compound, symmetry, method, result
CKN, No. 5, an optimally tuned hybrid (PBE-based), computed E_g^dir − E_g (optimally tuned hybrid) 0.00 eV; tuned percentage of short-range HF exchange 39.4 %; spread of the WF selected for tuning 2.77 Å²
sillimanite (Al2O5Si), -, an optimally tuned hybrid (PBE-based), computed E_g^dir − E_g (optimally tuned hybrid) 0.16 eV; tuned percentage of short-range HF exchange 37.2 %; spread of the WF selected for tuning 0.82 Å²
Li5AsO, P21/m, "an optimally tuned hybrid (PBE-based, with a spin-orbit correction)", computed E_g^dir − E_g (optimally tuned hybrid) 0.00 eV
Ba2YTaO6, I4/m, "an optimally tuned hybrid (PBE-based, with a spin-orbit correction)", computed E_g^dir − E_g (optimally tuned hybrid) 0.00 eV
MgTe, No. 166, "an optimally tuned hybrid (PBE-based, with a spin-orbit correction)", computed E_g^dir − E_g (optimally tuned hybrid) 0.16 eV
Hg3Te4Tl2, No. 15, "an optimally tuned hybrid (PBE-based, with a spin-orbit correction)", computed E_g^dir − E_g (optimally tuned hybrid) 0.00 eV
BaCaGa4O8, No. 44, "an optimally tuned hybrid (PBE-based, with a spin-orbit correction)", computed E_g^dir − E_g (optimally tuned hybrid) 0.00 eV
BaY2Te4, Pnma, "an optimally tuned hybrid (PBE-based, with a spin-orbit correction)", computed E_g^dir − E_g (optimally tuned hybrid) 0.00 eV
BaO, F-43m, "an optimally tuned hybrid (PBE-based, with a spin-orbit correction)", computed E_g^dir − E_g (optimally tuned hybrid) 1.34 eV
AsCaNa, No. 216, "an optimally tuned hybrid (PBE-based, with a spin-orbit correction)", computed E_g^dir − E_g (optimally tuned hybrid) 0.01 eV
β-cristobalite SiO2, I-42d, an optimally tuned hybrid (PBE-based), computed E_g^dir − E_g (optimally tuned hybrid) 0.00 eV; tuned percentage of short-range HF exchange 40.0 %; spread of the WF selected for tuning 1.23 Å²
Mg2O4Si, No. 164, an optimally tuned hybrid (PBE-based), computed E_g^dir − E_g (optimally tuned hybrid) 0.00 eV; tuned percentage of short-range HF exchange 36.1 %; spread of the WF selected for tuning 0.84 Å²